Computed values

HSE06 gives cubic MoKCs2I6 (space group Fm-3m) a formation energy per atom of -1.24 eV per atom.
PBEsol gives monoclinic AlAg3La2 (space group Cm) a formation energy per atom of -0.34 eV per atom.